Calculated properties

HSE06 predicts that the (001) surface of Cu1 Hf6 Zn5 (space group Immm) (6.9 Å thin film) (remark: doubtful: it includes the strain energy of another functional's geometry) has a surface energy per unit area of 1.88 J/m².
HSE06 predicts that bromine incorporated on the iodine sublattice (site 1 of 2) in a sheet of I2 Zr1 (1 out of 24) has a calculated largest eigenvalue gap in the neighborhood of the Fermi level of 0.874 eV and a calculated ε(lowest unoccupied) − ε(highest occupied) of 0.874 eV.
r2SCAN+SOC gives Ba2 In1 Pt2 (space group C2/c) a density of electronic states g(E) within roughly 0.2 eV on either side of the Fermi level of 0.373 states/eV per atom.
HISS gives As1 Ga1 Na1 (space group C2/m) a calculated energy band gap of 0.86 eV.